Q: What does optB88-vdW//r2SCAN+rVV10 give for the reaction O-[C3H9Si]* + HfCp(OMe)3 → O-Hf(C5H5)(OMe)2* + [C3H9Si]OMe (HfCp(OMe)3 = (cyclopentadienyl)trimethoxohafnium) at a full inhibitor layer of (dimethylamino)trimethylsilane (bound by SiMe3(NMe2) + H* → SiC3H9* + C2H7N; 2.8 per nm²), less one molecule per cell, on amorphous SiO2 with 4.1 OH per nm² (1.45 nm² cell) (remark: not checked against measurements; one patch of a glass that a learned potential made; the slab has a lower form)?
A: The energy of the adsorbed products relative to the separated reactants is -0.22 eV.

Task: estimate the PBE0-D3(BJ) on r2SCAN+rVV10 geometries result for the reaction Si-O + H2O → Si-OH + H-O of one molecule with one Si-O bond in amorphous SiO2 with one OH group to six Si (modelled as Si36O75H6) (at one 1.62 Å bond picked as typical, with the attacked Si bonded to 4 O, and the leaving O to 2 Si at an angle of 142° to the bond) (remark: the glass is a bond-switching model).
Answer: calculated HOMO–LUMO gap at Γ of the initial molecule-free cell 8.32 eV, calculated zone-center band gap of the supercell with the intact molecule next to the reaction site 7.96 eV, calculated Eg(Γ) at the transition state 7.92 eV and calculated HOMO–LUMO gap of the product cell at Γ 8.18 eV

Task: estimate the r2SCAN result for an O atom (bonded to 2 In and 2 Ga; 2.49 Å from the defect) at an O vacancy holding one H (charge -1; as H on metal; the missing O was bonded to 2 Ga and 1 Zn; nearest metals Ga at 1.7 Å, Ga at 1.9 Å, Zn at 2.4 Å, Ga at 2.6 Å and Ga at 3.7 Å) in a-InGaZnO (In:Ga:Zn = 2:1:1) (remark: not checked against measurements; a learned potential made the glass; the structure isn't a minimum in HSE06; metals trap two of the electrons, and in HSE06 such forms are almost never as stable as charge +1; without the cell's charged background, about 0.2 eV higher per unit of positive charge; with the core hole its sign may differ).
Answer: initial-state O 1s core-level shift (CLS) from the mean O binding energy in the defect-free film 0.70 eV and O 1s BE shift (initial state only, same atom, defective minus pristine) -0.19 eV

Task: estimate the LDA result for monoclinic (P21/c) HfO2 with Zr on 75% of the cation sites, with the dopants filling adjacent cation planes in turn, normal to the polar phase's c axis (stress-free, Zr24Hf8O64 cell).
Answer: calculated energy gap (counting any defect levels) 3.65 eV

Q: What does r2SCAN give for ferroelectric Pca21-phase Hf0.5Zr0.5O2 with uncompensated V_O (6.25% of O sites) (no applied stress, one SQS realization with cell contents Hf16Zr16O60) (remark: not checked against measurements)?
A: The BH is 198 GPa and the G_VRH is 106 GPa.

Q: What does PBEsol give for the band of the bend of NH bonded to three Al (the lower in wavenumber of 2 such; one mode per cell) at the reacting site before the step N-H* + MoO2Cl2 → N-MoO2Cl* + HCl on AlN(10-10), with one NH2 on each top Al and one H on each top N (0.9 nm² cell) (remark: not checked against measurements)?
A: The IIR per cell (E ⊥ surface) is 0.0 km/mol.

Task: estimate the HSE06 on r2SCAN geometries result for an In atom (neighbours O at 2.09, 2.10, 2.11, 2.28 and 2.36 Å; nearest metal Ga at 2.81 Å; 2.66 Å from the defect) at interstitial H (charge +1; as a hydroxyl; nearest metals In at 2.7 Å, In at 2.7 Å, Ga at 2.8 Å, In at 2.8 Å and In at 2.9 Å) in a-InGaO (In:Ga = 1:1) (remark: such values missed their lab check, which had only other elements; a learned potential made the glass; includes a lasting rearrangement of the glass).
Answer: ¹¹⁵In quadrupolar coupling constant C_Q 306 MHz and electric field gradient asymmetry parameter 0.79

Task: estimate the B3LYP-D4/C-PCM with no outer waters result for aqueous [Au(C2H4NO2)(H2O)] (linear, singlet, ligand bound by 1 amine N; ligand, in any protonation state: glycinate).
Answer: d(O–H) of the most positively charged hydrogen 0.974 Å, zero-point energy 250.2 kJ/mol and coordination number of Au 2